With PBE, we obtain for ZrSnS2Se2 [C2, no. 5] (+3% uniaxial deformation along [010]) an a-axis lattice constant of 8.528 angstrom, a cell parameter along the b axis of 10.86 angstrom, a lattice parameter c of 5.984 angstrom, a ρ of 3.623 g cm⁻³, an average nearest-neighbor distance ⟨d_NN⟩ of 2.468 angstrom and a shortest Se–X distance (X in the first shell) of 2.556 angstrom.